Formula & Symmetry & Theory & Remark & Formation energy per atom [eV per atom] \\
\hline
Fe3PtNi4 & Cmmm & LDA & doubtful: it includes the strain energy of another functional's geometry & -0.02 \\